Computed values

hydroxylated (0001) surface of α-quartz SiO₂ (geminal silanols, 9.7 OH/nm²), ordered monolayer of the aminosilane C10H16F9NSi (O-H* + R-SiMe2(NMe2) → O-SiMe2R* + HNMe2, R = 1H,1H,2H,2H-perfluorohexyl) by r2SCAN+rVV10 on rev-vdW-DF2 geometries (remark: not checked against measurements; a small difference, which magnifies errors) => reaction energy per added molecule (on going from 1.95 to 2.44 per nm², negative if favourable) -0.9 eV, reaction energy per added molecule (on going from 2.44 to 3.25 per nm², negative if favourable) 0.9 eV
dissociation of adsorbed SiH(CH₃)₃ into adsorbed Si(CH₃)₃ and H on Mo(110) with 2.3 preadsorbed Cp ligands per nm², 1.75 nm² cell by harmonic transition-state theory on optB88-vdW//rev-vdW-DF2 (remark: the same calculation in rev-vdW-DF2 missed its lab check on clean surfaces' barriers; an adsorbed state may be short-lived; may be too fast, as any rise to the separated fragments isn't counted) => log10 of the forward rate constant in s⁻¹ (200 °C) 10.6, log10 of the forward rate constant in s⁻¹ (300 °C) 10.8, log10 of the forward rate constant in s⁻¹ (400 °C) 10.9
Sb monomer on bare RuAl(110) by rev-vdW-DF2 => distance to the nearest Ru atom (at its lowest site) 2.57 Å, height above the clean surface's outermost atom (at its lowest site) 2.08 Å, Bader charge (at its lowest site) 0.05 e, magnitude of its Hirshfeld spin moment (at its lowest site) 0.00 μB
slab model of the monoclinic ZrO₂ (001) surface (P21/c, free-standing, 6 cation layers), 2×1 cell, bare, doped with 1 N for O and 1 F for O per 54 Å² cell, dopants in the outermost cation layer by one-shot HSE06 on r2SCAN+rVV10 orbitals and geometries (remark: the same calculation in r2SCAN+rVV10 missed its lab check) => segregation energy from the film's middle (negative if favorable) -0.840 eV per N